kesterite-type Cu2ZnSiTe4 by r2SCAN with spin-orbit coupling -> r2SCAN VBM valley splitting 0.000 meV